First-principles data

Task: estimate the transition-state theory on rev-vdW-DF2//r2SCAN+rVV10 result for bis(ethylbenzene)molybdenum adsorbed on a full inhibitor layer of pyridine (bound by pyridine → C5H4N* + ½ H2; 4.7 per nm²) on clean W(110) (supercell area 1.48 nm², p$_{gas}$ = 10 Pa) (remark: not checked against measurements; a structure isn't fully relaxed; with estimated vibrations).
Answer: log10(θ) at adsorption-desorption equilibrium for the intact molecule, 250 °C, reactions ignored -9.1

Task: estimate the transition-state theory on rev-vdW-DF2//r2SCAN+rVV10 (no better than guessing on published processes) result for the initial uptake of bis(cyclopentadienyl)dimethylhafnium after the inhibitor acetylacetone (enol) (100 Pa; a layer with a one-molecule gap in each cell wherever it stays) on bare W(110) surface relative to amorphous SiO$_2$ with 4.1 OH nm⁻² (under 10 Pa of precursor) (remark: this method missed its lab check on sticking probabilities; first steps on ideal surfaces, not a film's selectivity; one patch of a glass that a learned potential made; the slab has a lower form; this approach missed its lab check on selectivity; uptake on W(110) is rough).
Answer: log10 uptake rate on W(110) minus log10 uptake rate on SiO$_2$ at 150 °C 0.0

Q: What does ωB97M-V//ωB97X-D3(BJ) give for gaseous TaI4 (name: tantalum tetraiodide) (remark: not checked against measurements)?
A: The IE_ad is 6.88 eV and the AEA is 2.62 eV.

Q: What does LAK on r2SCAN geometries give for an In atom (bonded to 5 O at 2.09 to 2.15 Å) in low-density amorphous InGaZnO$_4$ (5.24 g/cm³) (quenched structure 7, no defects) (remark: such values missed their lab check, which had only other elements; a learned potential made the glass)?
A: The C_Q(¹¹⁵In) is -160 MHz.

Task: estimate the PBE0-D3(BJ)//ωB97X-D3(BJ) result for the reaction ZrCl$_4$(OH$_2$)(g) → ZrCl$_3$(OH$_2$)(g) + Cl(g) (remark: not checked against measurements).
Answer: bond dissociation energy at 0 K 4.71 eV

Q: What does r2SCAN-D4//ωB97X-D3(BJ) give for the gas-phase dissociative ionization e⁻ + ZrCl3(OtBu) → ZrCl2(OtBu) + Cl⁺ + 2 e⁻ (remark: not checked against measurements)?
A: The thermodynamic threshold (T = 0 K) is 18.08 eV.

Task: estimate the HISS result for interstitial H near the interface of amorphous SiO2 on amorphous InGaZnO4 (6.0 Å into the amorphous SiO2 from interface 2, bonded to 1 O at charge +1, bonded to 1 Si at charge -1) (remark: one site in one model; one charge is only metastable; its depth differs with its charge; the same calculation in HSE06 missed its lab check).
Answer: thermodynamic charge-state transition energy (+1/0) measured from the valence band top of amorphous InGaZnO$_4$ 6.79 eV, thermodynamic charge-state transition energy (+1/-1) measured from the valence band top of amorphous InGaZnO$_4$ 5.28 eV and thermodynamic charge-state transition energy (0/-1) measured from the valence band top of amorphous InGaZnO$_4$ 3.77 eV

Q: What does DFT (r2SCAN) give for a Zn atom (with a share of the trapped electrons; neighbours O at 1.97, 2.02 and 2.04 Å; nearest metal Zn at 2.51 Å; 1.67 Å from the defect) at an O vacancy (charge 0; the missing O was bonded to 2 In and 2 Zn; nearest metals Zn at 1.7 Å, Zn at 1.8 Å, In at 2.4 Å, In at 2.7 Å and Zn at 2.7 Å) in amorphous mixed oxide of indium, gallium and zinc in the atomic proportions 5:1:3 (remark: a learned potential made the glass)?
A: The increase in s-electron count within the atomic sphere relative to the same atom without the defect is 0.06.

Q: What does DFT (PBEsol) give for the tetragonal P42/nmc phase of HfO$_2$ with Si on 6.25% of the cation sublattice and charge-uncompensated vacancies on 3.12% of the O sublattice (fully relaxed Hf$_{30}$Si$_2$O$_{62}$ supercell, one special quasi-random structure) (remark: the same calculation in r2SCAN+rVV10 missed its lab check; the tetragonal cell is distorted, and is tetragonal only on average; the cell is held, and may deform if free; functionals disagree widely)?
A: The ⟨ε^S⟩, static relative permittivity is 105.8, the ε$_{min}$^S (static, smallest principal value) is 20.8, the intermediate principal static dielectric constant (strain-clamped) is 63.4 and the highest principal static relative permittivity at constant strain is 233.2.

Task: estimate the ωB97M-V/SMD//B3LYP-D4 with 12 explicit outer waters plus a DLPNO-CCSD(T) correction found without them result for the complexation equilibrium [Zn(C$_2$O$_4$)(H$_2$O)$_4$](aq) + C$_2$O$_4$²⁻(aq) ⇌ [Zn(C$_2$O$_4$)$_2$(H$_2$O)]²⁻(aq) + 3 H$_2$O (ligand, in any protonation state: oxalate) (remark: the same calculation in ωB97M-V/SMD missed its lab check; the method's mean absolute error on like measurements is 2.3 log units).
Answer: log10 of the stability constant at 25 °C 5.1

Q: What does scalar-relativistic PBE0 give for a single gas-phase pair of neutral H and Sn atoms (CM-frame energies, classical scattering off the repulsive wall of the lowest electronic state found) (remark: not checked against measurements)?
A: The σ$_{MT}$(E = 100 eV) is 1.14 Å², the σ$_{MT}$(E = 300 eV) is 0.539 Å², the σ$_{MT}$(E = 1000 eV) is 0.200 Å² and the σ$_{MT}$(E = 3000 eV) is 0.0640 Å².

Task: estimate the r2SCAN-D4/SMD//B3LYP-D4 result for the wet-etch step in which HCl in water breaks the In-Sb bond of the InSb cluster model In(OH)$_2$(H$_2$O)-SbH$_2$ (with 3 extra waters treated explicitly, 1 mol L⁻¹ preassembled etchant, metal first coordinates the incoming group) (remark: this method missed its lab check; the vibrations don't confirm a saddle; includes the metal's uptake of water; the metal may hold too few waters).
Answer: Gibbs free energy of TS3 (In-Sb bond cleavage) relative to the separated reactants at 25 °C 14.5 kJ/mol